With PBEsol, harmonic, we obtain for Al₂Au₂Sr (#139) (element: Au) a root-mean-square displacement of Au along one axis at 298 K by PBEsol of 0.100 Å.
Calculations on Al₂Au₂Y (#139) (element: Au) with PBEsol, harmonic yield a root-mean-square displacement of Au along one axis at 298 K by PBEsol of 0.097 Å.
With PBEsol, harmonic, we obtain for Au₂SrSi₂ (#139) (element: Au) a root-mean-square displacement of Au along one axis at 298 K by PBEsol of 0.101 Å.
Calculations on Be₂AuTa₂ (#127) (element: Au) with PBEsol, harmonic yield a root-mean-square displacement of Au along one axis at 298 K by PBEsol of 0.057 Å.